With DFT-r2SCAN, we obtain for LaNiRuP2 in I-4m2 a mean spins with what they induce (Ni) of 0.54 μB.

Calculations on LaAm5N6 in C2/m, monoclinic with DFT-r2SCAN yield a net moment of 2.50 μB/atom.

Calculations on Hg2PuF8 in C2, monoclinic with DFT-r2SCAN yield an electron density of states mass of 13 m_e, an effective density of conduction states at 300 K of 1.2e+21 per cm³, a distance to the next conduction band of its spin of 0.10 eV, a distance to the conduction bottom of the other spin of 0.56 eV, a hole mass of 6.8 m_e and a hole density of states mass of 7.4 m_e.

Calculations on Y2Au6Ga in P-3m1, trigonal with DFT-r2SCAN yield an interband ε2 (0.5 eV) of 92, an interband ε2 (0.75 eV) of 82, an interband ε2 (1 eV) of 53, an interband ε2 (1.25 eV) of 33, an interband ε2 (1.5 eV) of 24 and an interband ε2 (2 eV) of 17.

With DFT-r2SCAN, we obtain for Na3Ca2AmO6 in C2/m, monoclinic an energy above hull of 0.0 meV/atom, a cohesive energy of 4.78 eV/atom, a density of 4.97 g/cm³ and a formation energy with spin-orbit coupling of -2.603 eV/atom.

With DFT-r2SCAN, we obtain for Fe2GeSi in P4/mmm a plasma frequency of 3.75 eV, a rms Fermi velocity of 7.48 ×10⁵ m/s, a resistivity times mean free path of 27.6 ×10⁻¹⁶ Ω m², a lowest plasma frequency of 3.68 eV, a highest plasma frequency of 3.79 eV and a resistivity times mean free path along best axis of 27.3 ×10⁻¹⁶ Ω m².

With DFT-r2SCAN, we obtain for Ti2Rh5Ga in Pbam, orthorhombic an energy of formation of -0.84 eV/atom.

Calculations on Fe3Rh2Pt in P4/mmm with r2SCAN+SOC yield a magnetic anisotropy constant of -5.35 MJ/m³ and a magnetic anisotropy energy of -0.90 meV per magnetic atom.

Calculations on PtRhTe3 in R-3m, rhombohedral with r2SCAN+rVV10 yield a bulk modulus of 63 GPa.

Calculations on Cs2ThTe3 in C2/m, monoclinic with r2SCAN+rVV10 yield a nearest neighbours (Th–Te) of 3.16 Å and a nearest neighbours (Cs–Te) of 3.61 Å.

Calculations on Sc5AsSe5 in C2/m with DFT-r2SCAN yield a volume of 21.9 Å³/atom.

With DFT-r2SCAN, we obtain for Ce(CO3)2 in I-42d, tetragonal a mean Bader basin volume (Ce) of 15.1 Å³, a mean Bader basin volume (C) of 3.2 Å³ and a mean Bader basin volume (O) of 13.9 Å³.